crystal, space group, functional, net moment [μB/atom]
Ti2VSe6, C2/m, optB88-vdW, 0.14